DFT results

crystal; symmetry; case; method; theoretical band gap [eV]; experimental value
copper hydride (CuH); #186; (11-20) surface plane, 4.2 Å film; DFT-LDA; 0.81; -
GaS; Cmcm; -; HSE06+D3(BJ); 2.31; GaS (P63/mmc): band gap = 2.5 eV
W3MoCr2; P4/mmm; (110) surface, 6.5 Å film; HSE12+SOC; 0.00; -
(100)-oriented Zn₃Cd₂SSe₄ surface; #5; 18.2 Å film; HSE; 1.69; -
chalcopyrite CdSiSb₂; -; -; HSE12; 1.12; -
(10-10)-oriented Bi₂AgPt surface; #164; 7.7 Å film; HSE; 0.00; -
strontium mononitride (SrN); #12; (110) surface plane, 9.0 Å film; MS1; 0.00; -
(100)-oriented In₃P₂As surface; #5; 12.6 Å film; GW (G₀W₀@r²SCAN); 1.82; -
Y2Sb4O8BrCl; I4/mmm; -; DFT-LDA; 0.50; -
MgSnPb₂TeS₃; #2; -; HSE; 0.81; -
Mo₂W₃Ta₂; -; (10-11) film, about 11 Å thick (on the ordered crystal's own axes), with Al for the outermost Ta; HSE; 0.00; -
(11-20)-oriented InCdAsS surface; #160; 8.5 Å film; HSE; 2.02; -